| Formula | Space group | System | Functional | Remark | Total magnetic moment per atom [μB per atom] |
|---|---|---|---|---|---|
| MnPbTeO6 | P312, trigonal | (11-20) surface plane, 5.1 Å film | r2SCAN+rVV10 | not the ground state | 0.33 |